Computed values

## Na2ZnSiSe4 [I-4]
r2SCAN+rVV10 results
equilibrium crystal shape (ECS) elongation: 1.09
flatness of the Wulff polyhedron: 1
formation energy of a 5 nm nanoparticle: -0.849 eV per atom
proportion of the equilibrium crystal habit covered by {001} faces: 2.6 %

## Sn3Te4 [R-3m, #166]
r2SCAN+rVV10 results
equilibrium crystal shape (ECS) elongation: 1
flatness of the Wulff polyhedron: 2.155
area fraction of the dominant facet family in the Wulff shape: 42 %
mean specific surface energy of the Wulff polyhedron: 0.29 J m⁻²
formation energy of a 5 nm nanoparticle: -0.169 eV per atom
Wulff shape sphericity Ψ: 0.84